First-principles data

ZnAg₂SiS₄ in No. 1 / DFT (r2SCAN) / volume: 20.8 Å³/atom
Ti₇LaO₁₂ in No. 1 / r2SCAN+U / volume: 11.0 Å³/atom
Ni3TlBiS2 in R-3m / DFT (r2SCAN) / energy of formation: -0.30 eV/atom
AlFeCu₂O₅ in No. 9 / r2SCAN+U / theoretical band gap: 0.92 eV
MoNbKO₆ in No. 9 / r2SCAN+rVV10 / net moment: 0.00 μB/atom
Ta₅Y₁₁O₂₈ in No. 12 / a test of r2SCAN's magnetic order (no splitting calculated) (remark: not an altermagnet) / mean altermagnetic splitting in HSE06: 0.000 eV
Cu₂P₄S₁₁ in No. 5 / TASK / theoretical excess of the least direct gap over the band gap in TASK: 0.09 eV
PtSi₂As₄ in No. 148 / r2SCAN+rVV10 / density: 6.24 g/cm³ / energy above competing phases: 18 meV/atom / cohesive energy: 4.30 eV/atom
lithium iron fluorosulfate in No. 2 / r2SCAN+U / density: 3.32 g/cm³ / energy above competing phases: 14 meV/atom; vs observed: LiFe(SO4)F (triclinic, P-1): density = 3.23 g/cm³
CoMn₂V₃ in No. 164 / DFT (r2SCAN) / largest atomic moment: 1.32 μB / magnetisation: 0.32 T / size of the spin polarisation at Fermi level: 55 %
Cu₄OI₂ in No. 68 / r2SCAN+rVV10 / net moment: 0.00 μB/atom
Cu2FeF6 in C2/c / r2SCAN+U / largest atomic moment: 3.57 μB / magnetisation: 0.11 T
V₂ZnOTe₂ in No. 119 / r2SCAN+rVV10 / density: 5.93 g/cm³ / energy above competing phases: 207 meV/atom / cohesive energy: 4.17 eV/atom
Hg₂Ag₂GeO₅ in No. 81 / r2SCAN+rVV10 / volume: 15.1 Å³/atom
CuPd₅V₂ in No. 123 / DFT (r2SCAN) / shear modulus: 77 GPa / Young's modulus: 203 GPa
double perovskite neodymium magnesium titanate / DFT (r2SCAN) / shear modulus: 92 GPa / Young's modulus: 234 GPa
Ti2PN in P4/nmm / r2SCAN+rVV10 / volume: 13.3 Å³/atom
MoHfO₅ in No. 62 / HSE06+D3 / energy of formation: -2.58 eV/atom
AcS₂ in No. 100 / DFT (r2SCAN) / net moment: 0.00 μB/atom
WTi₂O₇ in No. 13 / r2SCAN+rVV10 / density: 5.99 g/cm³ / energy above competing phases: 39 meV/atom / cohesive energy: 6.74 eV/atom
Cr₂GeB in No. 194 / DFT (r2SCAN) / net moment: 0.00 μB/atom
zinc aluminum selenide in No. 88 / DFT (r2SCAN) / density: 3.61 g/cm³ / energy above competing phases: 55 meV/atom / cohesive energy: 3.62 eV/atom; vs observed: ZnAl2Se4 (chalcopyrite type, I-4): density = 4.37 g/cm³
YIrWO6 in P21/c, no spin / DFT (r2SCAN) / density: 8.36 g/cm³ / cohesive energy: 6.35 eV/atom
Ga₂Mo₂C in No. 194 / DFT (r2SCAN) / net moment: 0.00 μB/atom
ZrFeF₇ in No. 12 / r2SCAN+U+rVV10 / density: 4.10 g/cm³ / energy above competing phases: 14 meV/atom
CoFeMn₂ in No. 99 / DFT (r2SCAN) / net moment: 0.68 μB/atom
GaLuO in No. 166 / DFT (r2SCAN) / energy of formation: -2.22 eV/atom
TiCuLa₂O₆ in No. 13 / hybrid DFT (HSE06) / volume: 13.2 Å³/atom
Al₁₀Cd₃Cu₂Fe₉Mg₄ in No. 47 / r2SCAN+rVV10 / volume: 14.4 Å³/atom
Ti₂C₃N₆ in No. 167 / DFT (r2SCAN) / energy of formation: -0.52 eV/atom
GaRhYSb₃ in No. 156 / r2SCAN+rVV10 / density: 7.10 g/cm³ / energy above competing phases: 90 meV/atom / cohesive energy: 4.28 eV/atom / states at Fermi level: 0.19 per eV per atom
Bi₂AgSbO₆ in No. 2 / r2SCAN+rVV10 / energy of formation: -1.30 eV/atom